Pd$_{4}$Ni (I4/mmm) by GGA-PBEsol => total magnetic moment per atom 0.4 Bohr magnetons per atom